DFT results

1. aqueous-phase HF2⁻ attack cleaving the Ti–N linkage of the TiF3-NH2 cluster representing an oxidized titanium nitride surface, 3 additional explicit H₂O, etchant at 1 mol L⁻¹, path starting with binding of the new group at the metal center: ωB97M-V/C-PCM//B3LYP-D4 (remark: this method missed its lab check; the change with temperature is unreliable; another path, with a much lower barrier, may be taken instead; the metal has fewer neighbors than in many solids, so may react far more easily than its film; the metal may hold too few waters; ωB97M-V's barriers on metals are below measured ones) log10 of the Eyring rate constant per bond (s⁻¹) at 80 °C and 1 M etchant 5.8
2. aqueous Si-N scission with H2PO4⁻ as the etching species (Si(CH3)2(NH2)-NHSiH3 cluster for SiCN), 3 added explicit waters, c(etchant) = 1 mol/L, along the associative path: ωB97M-V/C-PCM//B3LYP-D4 (remark: this method missed its lab check; the change with temperature is unreliable; ωB97M-V's Si-N barriers are far below those from measured etch rates) log10 of the Eyring rate constant per bond (s⁻¹) at 80 °C and 1 M etchant 2.1, log10 of the Eyring rate constant per bond (s⁻¹) at 160 °C and 1 M etchant 2.3
3. Si(CH3)(OH)2–OSiH3 + HF2⁻(aq) (Si–O cleavage, low-k SiCOH cluster model), 6 added explicit waters, c(etchant) = 1 mol/L, along the associative path: ωB97M-V/C-PCM//B3LYP-D4 (remark: this method missed its lab check; the change with temperature is unreliable) log10 of the Eyring rate constant per bond (s⁻¹) at 80 °C and 1 M etchant 1.0
4. aqueous Si-O scission with HF2⁻ as the etching species (Si(OH)2F-OSi(OH)3 cluster for SiO2), 1 M etchant, no further explicit water, associative path: LC-ωPBE-D3(BJ)/SMD//B3LYP-D4 (remark: this method missed its lab check; the change with temperature is unreliable; with so few waters the barrier may be far off) log10 of the Eyring rate constant per bond (s⁻¹) at 80 °C and 1 M etchant 6.9
5. oxidation of the Ge–Ge bond in the Ge model cluster Ge(GeH3)(OH)2-GeH3 by aqueous H2SO5, 3 additional explicit water molecules, 1 M preassociated etchant, stepwise oxidation: r2SCAN-D4/SMD//B3LYP-D4 (remark: this method missed its lab check; the change with temperature is unreliable; ωB97M-V's barriers for Ge and SiGe are far above those from measured etch rates) log10 of the Eyring rate constant per bond (s⁻¹) at 80 °C and 1 M preassociated etchant 3.1, log10 of the Eyring rate constant per bond (s⁻¹) at 130 °C and 1 M preassociated etchant 3.3
6. Si-C hydrolysis step in acidic wet etching of low-k OSG (modeled by the Si(OH)3-CH3 cluster) with aqueous H3O⁺, 1 further explicit water, etchant at 1 mol/L, dissociative path: ωB97M-V/C-PCM//B3LYP-D4 (remark: this method missed its lab check; the change with temperature is unreliable; with so few waters the barrier may be far off) log10 of the Eyring rate constant per bond (s⁻¹) at 80 °C and 1 M etchant -10.7, log10 of the Eyring rate constant per bond (s⁻¹) at 160 °C and 1 M etchant -7.7
7. SiF3-CH2NH2 cluster (modelling a low-k film, as deposited or after a plasma) undergoing Si-C bond cleavage by F⁻ in water, 3 added explicit waters, c(etchant) = 1 mol/L, along the associative path: LC-ωPBE-D3(BJ)/SMD//B3LYP-D4 (remark: this method missed its lab check; the change with temperature is unreliable) log10 of the Eyring rate constant per bond (s⁻¹) at 80 °C and 1 M etchant -6.1
8. acid-hydrolytic rupture of the Si–N linkage of Si(OH)3-NHSi(NH2)3 (a molecular model of silicon nitride) by H3O⁺ in aqueous media, 3 added explicit waters, c(etchant) = 1 mol/L, along the associative path: LC-ωPBE-D3(BJ)/SMD//B3LYP-D4 (remark: this method missed its lab check; the change with temperature is unreliable; ωB97M-V's Si-N barriers are far below those from measured etch rates) log10 of the Eyring rate constant per bond (s⁻¹) at 80 °C and 1 M etchant 4.8, log10 of the Eyring rate constant per bond (s⁻¹) at 160 °C and 1 M etchant 5.7
9. aqueous-phase H2F3⁻ attack cleaving the B–O linkage of a BF2-OSi(OH)3 cluster representing borosilicate glass, 3 added explicit waters, c(etchant) = 1 mol/L, along the associative path: ωB97M-V/C-PCM//B3LYP-D4 (remark: this method missed its lab check; the change with temperature is unreliable) log10 of the Eyring rate constant per bond (s⁻¹) at 80 °C and 1 M etchant 1.0
10. cleavage of the Si–O bond by H3PO4 in water for the Si(OH)F2-OSiH3 cluster model of SiO2, 2 added explicit waters, c(etchant) = 1 mol/L, along the associative path: r2SCAN-D4/SMD//B3LYP-D4 (remark: this method missed its lab check; the change with temperature is unreliable) log10 of the Eyring rate constant per bond (s⁻¹) at 80 °C and 1 M etchant 5.1, log10 of the Eyring rate constant per bond (s⁻¹) at 160 °C and 1 M etchant 4.9
11. aqueous etch step in which water, assisted by H3PO4, cleaves the Si-Si bond of the Si cluster model SiH2(OH)-SiH3, 3 extra explicit H2O, [etchant] = 1 M, direct route, no adduct: ωB97M-V/C-PCM//B3LYP-D4 (remark: this method missed its lab check; the change with temperature is unreliable) log10 of the Eyring rate constant per bond (s⁻¹) at 80 °C and 1 M etchant -6.3, log10 of the Eyring rate constant per bond (s⁻¹) at 160 °C and 1 M etchant -4.6
12. Si-O bond-breaking step in wet etching of a silylated oxide or low-k film by aqueous HF2⁻ (cluster model Si(CH2Cl)(CH3)2-OSiH3), 3 added explicit waters, c(etchant) = 1 mol/L, along the associative path: PBE0-D3(BJ)/SMD//B3LYP-D4 (remark: this method missed its lab check; the change with temperature is unreliable) log10 of the Eyring rate constant per bond (s⁻¹) at 80 °C and 1 M etchant -0.9